DFT results

formula	symmetry	system	functional	remark	net magnetic moment [μB/atom]
CsTiTe$_{2}$	C2/c	(0 0 1)-oriented surface, 8.8 Å thick layer	DFT (LDA)	-	0.25
Co4Cu	R-3m	-	DFT (PBEsol)	-	1.27
CrPt3	P63/mmc	(0001) surface, 11.2 Å film	r2SCAN+rVV10	-	0.79
LaFeSi$_{2}$	Cmcm	(0 0 1)-oriented surface, 10.0 Å thick layer	HSE12s	-	0.60
Ir2Ni3	R-3m	-	DFT (r2SCAN)	doubtful: two programs disagree under PBEsol	0.74
AgFeO2	C2/c	(001) surface, 5.0 Å film	hybrid DFT (HSE06)	doubtful: the run may have ended in a false, metastable or unconverged electronic or spin state	0.75
Fe5Sn	P2/m	-	DFT (r2SCAN)	-	2.14
TaMnNi$_{3}$Rh$_{3}$	Amm2	-	DFT (PBEsol)	-	0.50
Tl$_{2}$LiMnH$_{6}$	P$\bar{3}$m1	-	DFT (LDA)	-	0.20
MnAl	P4/mmm	(1 0 1)-oriented surface, 6.4 Å thick layer	DFT (PBEsol)	-	1.29
GdPdBi	-	(110)-oriented film, about 12 Å thick, with lanthanum in place of the outermost gadolinium	DFT (PBEsol)	-	1.40
CrN2	P-6m2	(11-20) surface, 8.0 Å film	r2SCAN+rVV10	doubtful	0.22
CeTiGe	I4/mmm	-	DFT (PBEsol)	-	0.34
CuAuO$_{2}$	P6$_{3}$/mmc	-	hybrid DFT (HSE06)	-	0.47
CoPt$_{3}$Cu$_{3}$	R3m	(11$\bar{2}$0)-oriented surface, 6.6 Å thick layer	DFT (r2SCAN)	-	0.34
orthorhombic CuGeO3	Pmma	sheet, 2 layers	r2SCAN+D3(BJ)	not the ground state	0.20